Simulation summary

crystal & symmetry & case & method & remark & result \\
\hline
SnSO$_{4}$ & P$\bar{1}$, no. 2 & - & r²SCAN+rVV10 & - & largest phonon frequency in the Brillouin zone 1251 cm-1; frequency of the highest longitudinal optical (LO) mode at the Γ point 1249 cm-1; average phonon wavenumber 452 cm-1; Debye temperature Θ$_{D}$ based on the mean phonon frequency ⟨ω⟩ 868 K; maximum phonon gap 347 cm-1; zero-point energy 84.1 meV atom⁻¹ \\
BaAgSeF & P4/nmm, no. 129 & - & r²SCAN & - & centroid of the Ag-projected phonon DOS 66 cm-1; centroid of the Ba-projected phonon DOS 97 cm-1; centroid of the Se-projected phonon DOS 122 cm-1; centroid of the F-projected phonon DOS 223 cm-1 \\
SrAs$_{2}$O$_{6}$ & P$\bar{3}$1m, no. 162 & temp. 600 K & r²SCAN & - & median heat-carrier speed in the most thermally conductive direction 2.7 km/s; median lifetime of heat-carrying phonons along the direction of highest thermal conductivity 3.7 ps \\
Hg(ClO$_{3}$)(OH) & Pbcm, no. 57 & - & r²SCAN and r²SCAN+rVV10 & - & static dielectric constant κ 8 \\
Ga$_{2}$GeTe & I$\bar{4}$2d, no. 122 & negative charge carriers (e⁻) & r²SCAN+SOC & The undoped crystal's own electrons and holes change the coefficient by 10 μV/K or more up to 10¹⁸ per cm³ at 900 K, and the second set's often at heavier doping and lower temperature too. Those values hang on the gap, and on giving electrons and holes the same relaxation time. r2SCAN usually makes a gap too narrow. HSE06 gives these bands a gap of 1.00 eV & peak thermoelectric power factor per relaxation time at 300 K 15 ×10¹⁰ W/(m K² s); peak thermoelectric power factor per relaxation time at 600 K 53 ×10¹⁰ W/(m K² s); peak thermoelectric power factor per relaxation time at 900 K 100 ×10¹⁰ W/(m K² s) \\
AgGa$_{5}$Te$_{8}$ & C2, no. 5 & - & r²SCAN+rVV10 & - & cell volume per atom 31 Å³ per atom \\
Sr2CoScPO3 & P4/nmm & - & r²SCAN & - & phonon free energy at 50 K 50 meV atom⁻¹; phonon free energy at 100 K 48 meV atom⁻¹; phonon free energy at 200 K 35 meV atom⁻¹; phonon free energy at 298 K 13 meV atom⁻¹; phonon free energy at 600 K -93 meV atom⁻¹; phonon free energy at 1000 K -291 meV atom⁻¹ \\
Na$_{5}$AuO$_{4}$ & C2/m, no. 12 & - & r²SCAN & - & centroid of the Na-projected phonon DOS 217 cm-1; centroid of the Au-projected phonon DOS 138 cm-1; centroid of the O-projected phonon DOS 389 cm-1 \\
Na$_{2}$TiOS$_{2}$ & P2$_{1}$/c, no. 14 & free holes & r²SCAN+SOC & - & peak thermoelectric power factor per relaxation time at 300 K 8.6 ×10¹⁰ W/(m K² s); peak thermoelectric power factor per relaxation time at 600 K 12 ×10¹⁰ W/(m K² s); peak thermoelectric power factor per relaxation time at 900 K 13 ×10¹⁰ W/(m K² s) \\
KNb$_{3}$O$_{8}$ & Cmcm, no. 63 & temp. 300 K & r²SCAN & - & frequency ω at which the normalized cumulative κ$_{L}$ reaches 50% 73 cm-1; frequency ω at which the normalized cumulative κ$_{L}$ reaches 90% 363 cm-1 \\
LaPO4 & P6222 & - & r²SCAN & - & effective e$_{33}$ along the optimum direction 0.00 C/m²; largest longitudinal piezoelectric modulus d 0.0 pC/N; maximum shear piezoelectric response d$_{shear}$ 0.3 pC/N; absolute value of the hydrostatic piezoelectric charge coefficient 0.0 pC/N; maximum g$_{33}$ over all directions 0.0 mV m/N; (k_t²)_max 0.0 % \\
Ba$_{2}$HfTiN$_{4}$ & P4mm, no. 99 & temp. 300 K & r²SCAN & - & median MFP of heat-carrying phonons 23 nm; median group velocity v$_{g}$ of the heat carriers 2.3 km/s; thermal-conductivity-weighted median phonon lifetime 11 ps \\
neodymium rhodium carbide (NdRh3C) & Pm-3m & - & r²SCAN & - & superconducting Tc at mu* = 0.10 in the absence of 4f moments 0.00 K; superconducting Tc at mu* = 0.16 in the absence of 4f moments 0.00 K \\
MgAu$_{2}$F$_{8}$ & P2$_{1}$/c, no. 14 & - & r²SCAN & - & formation energy per atom -1.9 eV per atom \\
Y$_{2}$VIr$_{3}$ & R$\bar{3}$m, no. 166 & - & r²SCAN & - & TCR at 300 K 0.37 % per K; 77 K resistivity 2.5 μΩ cm; lowest 8 nm nanowire resistivity among the three axes at 300 K 23 μΩ cm; current-weighted carrier mean free path ℓ (300 K) 7.4 nm; Drude lifetime τ$_{D}$ at T = 300 K 13 fs; electronic contribution to the thermal conductivity at 300 K (Wiedemann–Franz law) 43 W/(m K) \\
MoSi2-type Zr2Pd & I4/mmm & - & r²SCAN & - & root-mean-square displacement of Zr along one axis at 0 K 0.037 Å; root-mean-square displacement of Pd along one axis at 0 K 0.046 Å \\